DFT results

- La3Pt4 in R-3, r2SCAN structure: PBEsol ρ₀λ product along a (constant mean free path approximation) 37.7 ×10⁻¹⁶ Ω m², ρλ along the c axis at constant λ 20.7 ×10⁻¹⁶ Ω m², product of bulk resistivity and electron mean free path ρ$_{0λ}$ (constant λ, conductivity averaged over directions) 29.6 ×10⁻¹⁶ Ω m²
- Heusler Ru$_2$NbAl, r2SCAN-relaxed structure: LAK (remark: its Fermi surface is small, so slight doping could change this greatly; it has a gap, or nearly one, in some functional, so may be no metal) resistivity–mean free path product, constant-λ approximation 457 ×10⁻¹⁶ Ω m²
- Lu$_3$Cu$_3$Ga$_8$ intermetallic in Immm, r²SCAN geometry, a < b < c setting: LAK ρ₀λ product along a (constant mean free path approximation) 24.4 ×10⁻¹⁶ Ω m², ρ₀λ product along b (constant mean free path approximation) 21.6 ×10⁻¹⁶ Ω m², ρλ along the c axis at constant λ 32.8 ×10⁻¹⁶ Ω m², product of bulk resistivity and electron mean free path ρ$_{0λ}$ (constant λ, conductivity averaged over directions) 25.5 ×10⁻¹⁶ Ω m²
- Ti$_2$Sn$_3$ intermetallic in Cmce, r²SCAN geometry, a < c < b setting: PBEsol ρ₀λ product along a (constant mean free path approximation) 31.8 ×10⁻¹⁶ Ω m², ρ₀λ product along b (constant mean free path approximation) 56.8 ×10⁻¹⁶ Ω m², ρλ along the c axis at constant λ 24.9 ×10⁻¹⁶ Ω m², product of bulk resistivity and electron mean free path ρ$_{0λ}$ (constant λ, conductivity averaged over directions) 33.6 ×10⁻¹⁶ Ω m²